Calculated properties

formula  symmetry  case  method  result  observed
tetragonal ZrO2(100) surface  -  d_slab = 7.2 Å  HSE06  CBM depth below vacuum 1.92 eV  ZrO2 (phase not stated): electron affinity = 2.07 eV
TiSSe  P63mc  -  PBE+D3(BJ)  mean atomic volume 19.9 A^3/atom  -